1. gas-phase reaction Ru(chd)(CO)2 + Si(OH)(NH2)3 → RuH(OSi(NH2)3)(chd)(CO)2, second reactant: a molecular model of a silanol on nitride; surface modeled: silicon nitride; chd: 1,3-cyclohexadiene: ωB97X-D3(BJ) (remark: the new group bends back onto the metal, which a surface may not allow) zero-point energy correction to the reaction enthalpy 2.9 kJ mol⁻¹
2. Mn substituting for Ni at the coincidence interface of NiAl(110) with Ru(0001), one solute atom per 0.93 nm², matched at 8:15 surface cells, rotated by 30°, Ru strained by -0.2% and -2.2%: RPBE (remark: the same calculation in r2SCAN missed its lab check; an idealized interface, with no sites tried inside the Ru; the conductor would break within itself first) solute-induced change in the work of separation per solute atom in the Rice-Wang model, solute on the Ru side after fracture (negative = embrittling) 0.90 eV
3. gaseous Htriaz, name: 1,3-diisopropyltriazene: CCSD(T)//ωB97X-D3(BJ) vertical IP 8.69 eV
4. wurtzite GaN in P6₃mc, Al at the Ga position neighboring In at the Ga position, charge 0, atom: Al with 4 N at 1.87 to 1.90 Å, part of the defect: HSE06 ΔSCF on r²SCAN geometries (remark: such values missed their lab check, which had only other elements) ΔEB(Al 2p) relative to Al_Ga (q = 0) -0.06 eV
5. monoclinic HfO2 in P21/c, Lu on Hf's site next to Ta on Hf's site, charge +1, spin 1/2, about C1 symmetry, nucleus: O with 1 Ta at 1.91 Å, 1 Hf at 2.19 Å and 1 Lu at 2.20 Å, 2.85 Å from the atom with the most spin: hybrid DFT (HSE06) local p-channel spin population (PAW-sphere projection) 0.023 electrons
6. HfZrO₄ in Pc, Sr at the Hf position neighboring a missing O atom, polar orthorhombic phase, Hf and Zr in alternate (001) planes, charge 0, on the O site with 2 Hf at 2.04 to 2.13 Å and 1 Zr at 2.17 Å, atom: Zr with 6 O at 2.01 to 2.18 Å, 2.4 Å from the defect: HSE06 ΔSCF on r²SCAN geometries (remark: such values missed their lab check, which had only other elements) Zr 3d core-level shift (CLS) referenced to the ideal bulk crystal 0.05 eV
7. (101) surface of α-cristobalite SiO₂ with a single-silanol density of 4.9 nm⁻², etch step (*O)SiF2(CH3) + HCl(g) → *OH + SiClF2(CH3)(g) (HCl breaking the last Si-O back bond), periodic slab with a lateral area of 1.63 nm²: transition-state theory on r²SCAN+rVV10 (remark: this method missed its lab check on barriers) decadic logarithm of the barrier-crossing frequency per vacant site in s⁻¹ from the gas at 1 Torr and 25 °C -14.5, decadic logarithm of the barrier-crossing frequency per vacant site in s⁻¹ from the gas at 1 Torr and 250 °C -7.5, decadic logarithm of the barrier-crossing frequency per vacant site in s⁻¹ from the gas at 1 Torr and 600 °C -3.7, log10 k (k in s⁻¹, reaction from the adsorbed state, 25 °C) -9.9, log10 k (k in s⁻¹, reaction from the adsorbed state, 250 °C) -0.7, log10 k (k in s⁻¹, reaction from the adsorbed state, 600 °C) 4.2
8. amorphous In-Ga-Zn oxide (In:Ga:Zn = 4:1:1), O atom (bonded to 4 In; 3.66 Å from the defect) at an O vacancy holding one H (charge -1; as H on metal; the missing O was bonded to 4 In; nearest metals In at 1.9 Å, In at 1.9 Å, In at 2.2 Å, In at 2.7 Å and In at 3.9 Å): HSE06 on r²SCAN geometries (remark: such values missed their lab check; a learned potential made the glass; it may ionize in a larger cell; metals trap two of the electrons, and in HSE06 such forms are almost never as stable as charge +1; the sign means little, as η is near 1) ¹⁷O quadrupolar coupling constant C_Q 1.87 MHz
9. the aqueous equilibrium [Au(C5H7O2)(H2O)] ⇌ [Au(C5H7O2)(OH)]⁻ + H⁺, ligand, in any protonation state: acetylacetonate: PBE0-D3(BJ)/SMD//B3LYP-D4 with no outer waters and a literature proton hydration energy (remark: the same calculation in ωB97M-V/SMD missed its lab check; the method's mean absolute error on like measurements is 4.1 log units) negative base-10 logarithm of the acid dissociation constant at 25 °C 8.8
10. an O vacancy with added F near the interface of amorphous La2O3 on amorphous SiO2, 1.8 Å into the amorphous La2O3 from interface 1: hybrid DFT (HSE06) (remark: one site in one model; the defect moves or rebonds away from this site; a lower structure may be missing; includes a wider rearrangement of the stack; an unsure charge correction; not checked against measurements) binding energy of F relative to interstitial F at 5.2 Å into the amorphous La₂O₃, positive for bound, EF at the a-La₂O₃ VBM 3.03 eV
11. β-Ga₂O₃ in C2/m, Li at the Ga position neighboring Zr at the Ga position, charge 0, spin 1/2, on the Ga site with 4 O at a mean 1.84 Å and the Ga site with 6 O at a mean 2.00 Å, about C1 symmetry, nucleus: Ga with 6 O at 1.92 to 2.07 Å, 2.0 Å from the atom with the most spin: DD-PBE0 on HSE06 geometries Voronoi spin population of the atom -0.006 electrons
12. wurtzite AlN, Ga at the Al position neighboring Li at the Al position, charge -2, atom: N with 2 Al at 1.81 Å, 1 Ga at 1.88 Å and 1 Li at 2.01 Å, 1.9 Å from the defect: HSE06 ΔSCF on r²SCAN geometries (remark: such values missed their lab check) N 1s core-level shift (CLS) referenced to the ideal bulk crystal -2.01 eV
13. Ir(111)-(2×2)-O (θ = 1/4, fcc sites), surface Ir atom (bonded to 9 Ir, and to Ir of the adsorbate; 1.2 Å below the adsorbate-free surface's top heavy atom; one of 3 alike) beside intact adsorbed (1,3-cyclohexadiene)(methylcyclopentadienyl)iridium, 0.98 nm⁻² coverage: PBEsol ΔSCF on r²SCAN+rVV10 geometries (remark: its lab check passed, but had no case like this; partly dissociated, with a bond stretched by over 18%; a bond of the surface opens) Ir 4f7/2 binding energy (referenced to the Fermi level, calibrated to one measured line) 60.53 eV, ΔEB(Ir 4f7/2) relative to the substrate line -0.28 eV
14. amorphous In-Ga-Zn oxide (In:Ga:Zn = 5:1:6), hydroxyl's O at an O vacancy holding two H (charge +2): LAK ΔSCF on r²SCAN geometries (remark: a learned potential made the glass; some sites include a lasting rearrangement of the glass) 1-standard-deviation spread of the O 1s XPS chemical shift over 7 sites 0.31 eV
15. monoclinic ZrO₂ in P2₁/c, W at the Zr position, charge -1, spin 3/2, about C1 symmetry, nucleus: Zr with 7 O at 2.05 to 2.27 Å, 3.18 Å from the atom with the most spin: PBEsol on HSE06 geometries (remark: hardly checked against measurements for such a metal; the isotropic part lacks core polarization) ⁹¹Zr dipolar hyperfine term T (A∥ = a_iso + 2T) -0.33 MHz
16. reaction Si(OH)₃-SiH₂F + F⁻ (Si-Si cleavage, aqueous, Si cluster model), 3 additional explicit H₂O, etchant at 1 mol L⁻¹, associative reaction path: ωB97M-V/SMD//B3LYP-D4 (remark: this method missed its lab check) reactant complex (RC) electronic energy relative to infinitely separated reactants -62.8 kJ mol⁻¹, relative electronic energy of TS1 (Si–F bond forming, separated reactants = 0) -55.2 kJ mol⁻¹, relative electronic energy of the adduct intermediate (separated reactants set to zero) -65.7 kJ mol⁻¹, electronic energy of the second transition state relative to the separated reactants, Si-Si breaks and H transfer -21.6 kJ mol⁻¹, electronic energy of the post-reaction complex with respect to the separated reactants -162.7 kJ mol⁻¹
17. dissociation of adsorbed Rh(CH₂CHCH₂) into Rh* and CH₂CHCH₂* on Rh(100): rev-vdW-DF2 (remark: this method missed its lab check; an earlier saddle may be higher) energy barrier for the surface reaction from the adsorbed initial state 0.22 eV
18. interstitial H near the SiO₂/4H-SiC interfaces on both polar faces (model 3), 1.2 Å inside the a-SiO₂ layer from interface 1, the (0001) Si face of 4H-SiC, 1 C bonding in the +1 charge state, 1 Si in the -1 charge state: TASK (remark: one site in one model; the same calculation in HSE06 missed its lab check) thermodynamic charge-state transition energy (+1/0) measured from the valence band top of 4H-SiC 1.47 eV, thermodynamic charge-state transition energy (0/-1) measured from the valence band top of 4H-SiC 2.08 eV
19. (2×1) Ge(100) with F on every dimer atom, one each, etch step (*Ge)GeF3 + Br(g) → *Ge• + GeBrF3(g) (Br• breaking the last Ge-Ge back bond; once the site has reacted with 2 F2), lateral cell area of 1.28 nm²: HSE06-D3(BJ)//r²SCAN+rVV10 with a ωB97M-V cluster correction (remark: r2SCAN+rVV10 missed its lab check on barriers; a barrierless path may exist; any barrier to the etchant's arrival is left out; its electronic state is in doubt; other bonds change too; semilocal DFT tends to lower or remove radicals' barriers; the saddle covers only a later part of the step; the saddle covers only part of the step) reverse activation barrier relative to the adsorbed products 0.50 eV
20. amorphous indium-zinc oxide (5:1 In:Zn), In atom (bonded to 5 O and 1 H; to 5 O without the defect; 2.33 Å from the defect) at interstitial H (charge -1; as H on metal; nearest metals In at 1.9 Å, In at 1.9 Å, In at 2.3 Å, In at 3.0 Å and Zn at 3.6 Å): HSE06 on r²SCAN geometries (remark: such values missed their lab check, which had only other elements; a learned potential made the glass; usually not the lowest form at this charge) nuclear quadrupole interaction constant C_Q(¹¹⁵In) -334 MHz
21. step CH₃OH* → CH₃O* + H* on COD-precovered Ru(0001) (1.3 COD/nm²), 1.59 nm² cell, cod: 1,5-cyclooctadiene: harmonic transition-state theory on r²SCAN+rVV10//rev-vdW-DF2 (remark: the same calculation in rev-vdW-DF2 missed its lab check on clean surfaces' barriers) lg(k_fwd/s⁻¹) at 200 °C 8.1, lg(k_fwd/s⁻¹) at 300 °C 8.8, lg(k_fwd/s⁻¹) at 400 °C 9.4, log10 of the reverse rate constant in s⁻¹ at 300 °C, per site at unit coverages 1.8
22. TaN in P-62m, S trapped at a vacancy of N, S next to 5 Ta and 2 N, including the vacancy's formation, S taken from S2 gas, removed N referred to the pure element: r²SCAN+rVV10 on rescaled r²SCAN geometries (remark: not checked against measurements) E_sol (no ZPE) 3.56 eV, solution energy with zero-point vibrational energy (ZPVE) evaluated at the r2SCAN level 3.62 eV
23. MgO in Fm3̄m, Ga at the Mg position neighboring Ti at the Mg position, charge 0, spin 1/2, about C2v symmetry, nucleus: O with 5 Mg at 2.01 to 2.16 Å and 1 Ga at 2.24 Å, 3.5 Å from the atom with the most spin, mean of 2 alike: hybrid DFT (HSE06) (remark: this charge is never the stable one) ¹⁷O hyperfine coupling (Axx + Ayy + Azz)/3 14.8 MHz, electron–nuclear dipolar coupling constant T for ¹⁷O (A∥ = A_iso + 2T) 1.56 MHz, eQV_zz/h at the ¹⁷O nucleus 0.65 MHz, EFG asymmetry parameter η 0.32, Voronoi spin population of the atom -0.007 electrons, s contribution to the site's PAW-sphere spin magnetisation -0.002 electrons
24. amorphous In-Zn oxide (In:Zn = 2:1), O atom (bonded to 3 In and 1 Zn; 3.06 Å from the defect) at interstitial H (charge -1; as H on metal; nearest metals In at 1.9 Å, In at 2.0 Å, In at 2.2 Å, In at 3.0 Å and Zn at 3.3 Å): DFT (r2SCAN) (remark: such values missed their lab check; a learned potential made the glass; usually not the lowest form at this charge; includes a lasting rearrangement of the glass; the sign means little, as η is near 1) ¹⁷O quadrupolar coupling constant C_Q -3.06 MHz, EFG asymmetry parameter η 0.92